Crystal & Space group & Method & Result \\
\hline
Li2ZnThTe4 & P2/m, no. 10 & r²SCAN & hole mass (harmonic mean over directions) 0.501 m_e \\
ordered Cd0.25Hg0.5Zn0.25Te0.75S0.25 & Cm, no. 8 & GGA-PBEsol & energy of formation -0.28 eV/atom \\